DFT results

orthorhombic HfZr3Fe4Ge2Si2 (space group Pmm2, No. 25) / r²SCAN / formation energy -0.64 eV atom⁻¹
hexagonal TiNi3 (space group P63/mmc, No. 194) / r²SCAN / formation energy -0.45 eV atom⁻¹ [measured: TiNi3 (D024, P63/mmc): formation enthalpy -140 kJ/mol, or -0.363 eV/atom]